Co6Zn3Si2Ge (space group Cmmm), +2% equibiaxial strain in (001)
functional: SevenNet-0 (machine-learned potential)
E(ε) − E(0): 4.438 meV per atom
mean in-plane stress σ∥ (positive = tensile): 3.091 GPa

PtAg3 (space group Pm-3m), +1% uniaxial strain along [001]
functional: EAM (force field)
E(ε) − E(0): 0.352 meV per atom
uniaxial stress (tension positive): 0.707 GPa

ordered Ge0.5Si0.5C (space group P-4m2), -1.2% equibiaxial strain in (001)
functional: GFN1-xTB (tight binding)
E(ε) − E(0): 3.461 meV per atom
mean in-plane stress σ∥ (positive = tensile): -3.969 GPa

ordered Cd0.25Zn0.75Se (space group R3m), -2.4% equibiaxial strain in (11-20)
functional: PBEsol
E(ε) − E(0): 9.244 meV per atom
mean in-plane stress σ∥ (positive = tensile): -2.598 GPa

MgZnCd2Te4 (space group Cm), +3% biaxial strain in (010), no Poisson relaxation
functional: LDA
E(ε) − E(0): 18.58 meV per atom
mean in-plane stress σ∥ (positive = tensile): 3.010 GPa

chalcopyrite CuInSe2 (space group I-42d), +1.6% uniaxial strain along [110]
functional: PBEsol
E(ε) − E(0): 1.181 meV per atom
uniaxial stress (tension positive): 0.997 GPa

Zn2Hg4Se5Te (space group P3m1), +2% equibiaxial strain in (10-10)
functional: PBEsol
E(ε) − E(0): 4.954 meV per atom
mean in-plane stress σ∥ (positive = tensile): 1.484 GPa

half-Heusler TiPtGe, +1.5% equibiaxial strain in (110)
functional: mBEEF
E(ε) − E(0): 6.692 meV per atom
mean in-plane stress σ∥ (positive = tensile): 4.458 GPa

post-perovskite CaSnO3, uniaxial strain ε = +1% along [100]
functional: PET-OMat-S+D3(BJ) (machine-learned potential)
E(ε) − E(0): 1.176 meV per atom
uniaxial stress (tension positive): 3.030 GPa

β-Ga2O3 (space group C2/m), +3% biaxial strain in the (010) plane, other dimensions held
functional: GFN1-xTB (tight binding)
E(ε) − E(0): 16.51 meV per atom
mean in-plane stress σ∥ (positive = tensile): 7.299 GPa

ordered In0.75Ga0.25Se (space group R3m), uniaxial strain ε = +0.8% along [11-20]
functional: MACE-MPA-0+D3(BJ) (machine-learned potential)
E(ε) − E(0): 0.335 meV per atom
uniaxial stress (tension positive): 0.459 GPa

In6P3AsSb2 (space group P3m1), ε = -1.5% along [1-100], all other strain components zero
functional: r²SCAN+D3(BJ)-ATM+SOC
E(ε) − E(0): 2.032 meV per atom
uniaxial stress (tension positive): -1.521 GPa